Simulation summary

We ran optB88-vdW//r2SCAN+rVV10 on the reaction MoCp2H2 → MoH2(C5H5)* + C5H5* (MoCp2H2 = bis(cyclopentadienyl)dihydridomolybdenum) on clean (001) surface of C54-type TiSi2 (1.57 nm² surface unit cell) (remark: r2SCAN+rVV10 missed its lab check on barriers; a higher saddle may lie on the way; other bonds change too; the adsorbed molecule has a nearly broken bond; the slab has a lower form) and found that its E_a from the adsorbed state is 0.92 eV.

We ran binary-encounter-Bethe (BEB) theory on Hartree-Fock orbitals with an ωB97M-V threshold on gaseous SiHFBrI (name: bromofluoroiodosilane) (remark: not checked against measurements) and found that its total ionisation cross section σ_ion for 12 eV electrons is 0.576 Å², its total ionisation cross section σ_ion for 15 eV electrons is 2.43 Å², its total ionisation cross section σ_ion for 20 eV electrons is 5.39 Å², its total ionisation cross section σ_ion for 30 eV electrons is 9.22 Å², its total ionisation cross section σ_ion for 50 eV electrons is 11.9 Å² and its total ionisation cross section σ_ion for 70 eV electrons is 12.2 Å².